First-principles data

formula	symmetry	functional	result
Al12 Be12 Li5	#217	r²SCAN	r.m.s. velocity on the Fermi surface 6.99 10⁵ m/s; ωp (E ∥ a) 3.75 eV; Drude plasma frequency for E ∥ b 3.75 eV; unscreened plasma frequency along c 3.75 eV
Mo1 N1	#221	r²SCAN	r.m.s. velocity on the Fermi surface 5.66 10⁵ m/s; ωp (E ∥ a) 5.29 eV; Drude plasma frequency for E ∥ b 5.29 eV; unscreened plasma frequency along c 5.29 eV
ordered AuCd₀.₇₅Zn₀.₂₅	#123	r²SCAN	r.m.s. velocity on the Fermi surface 14.02 10⁵ m/s; ωp (E ∥ a) 8.25 eV; Drude plasma frequency for E ∥ b 8.25 eV; unscreened plasma frequency along c 8.54 eV
As1 Ge3 O8	#71	r²SCAN	r.m.s. velocity on the Fermi surface 3.87 10⁵ m/s; ωp (E ∥ a) 3.64 eV; Drude plasma frequency for E ∥ b 1.51 eV; unscreened plasma frequency along c 2.27 eV
1T-PtTe₂	-	r²SCAN	r.m.s. velocity on the Fermi surface 6.53 10⁵ m/s; ωp (E ∥ a) 4.39 eV; Drude plasma frequency for E ∥ b 4.39 eV; unscreened plasma frequency along c 4.10 eV
Rh1 Te2	#62	r²SCAN	r.m.s. velocity on the Fermi surface 3.35 10⁵ m/s; ωp (E ∥ a) 2.92 eV; Drude plasma frequency for E ∥ b 1.92 eV; unscreened plasma frequency along c 1.29 eV
Ag3 Ga1 Zn2	#164	r²SCAN	r.m.s. velocity on the Fermi surface 13.79 10⁵ m/s; ωp (E ∥ a) 8.26 eV; Drude plasma frequency for E ∥ b 8.26 eV; unscreened plasma frequency along c 7.78 eV
Os3 Ti4	#139	r²SCAN	r.m.s. velocity on the Fermi surface 4.05 10⁵ m/s; ωp (E ∥ a) 3.97 eV; Drude plasma frequency for E ∥ b 3.97 eV; unscreened plasma frequency along c 2.59 eV
In4 Nb1	#229	r²SCAN	r.m.s. velocity on the Fermi surface 4.85 10⁵ m/s; ωp (E ∥ a) 2.76 eV; Drude plasma frequency for E ∥ b 2.76 eV; unscreened plasma frequency along c 2.76 eV
Al1 Ga2 Pt2	#156	r²SCAN	r.m.s. velocity on the Fermi surface 10.78 10⁵ m/s; ωp (E ∥ a) 6.17 eV; Drude plasma frequency for E ∥ b 6.17 eV; unscreened plasma frequency along c 4.08 eV
Hf14Zr2C9	P3m1	r²SCAN	r.m.s. velocity on the Fermi surface 3.01 10⁵ m/s; ωp (E ∥ a) 3.19 eV; Drude plasma frequency for E ∥ b 3.19 eV; unscreened plasma frequency along c 0.70 eV; middle plasma frequency divided by the lowest 4.5
Mo2N	I41/amd	r²SCAN	r.m.s. velocity on the Fermi surface 4.35 10⁵ m/s; ωp (E ∥ a) 5.34 eV; Drude plasma frequency for E ∥ b 5.34 eV; unscreened plasma frequency along c 5.04 eV
rocksalt ScBi	-	r²SCAN	r.m.s. velocity on the Fermi surface 6.53 10⁵ m/s; ωp (E ∥ a) 2.49 eV; Drude plasma frequency for E ∥ b 2.49 eV; unscreened plasma frequency along c 2.49 eV
ordered Zr₀.₅Ti₀.₅	#38	r²SCAN	r.m.s. velocity on the Fermi surface 2.27 10⁵ m/s; ωp (E ∥ a) 2.47 eV; Drude plasma frequency for E ∥ b 2.08 eV; unscreened plasma frequency along c 2.38 eV
Al4 Pt1	#65	r²SCAN	r.m.s. velocity on the Fermi surface 8.96 10⁵ m/s; ωp (E ∥ a) 6.84 eV; Drude plasma frequency for E ∥ b 5.39 eV; unscreened plasma frequency along c 5.62 eV
Mg1 N4 Ti3	#65	r²SCAN	r.m.s. velocity on the Fermi surface 5.42 10⁵ m/s; ωp (E ∥ a) 5.01 eV; Drude plasma frequency for E ∥ b 4.97 eV; unscreened plasma frequency along c 4.98 eV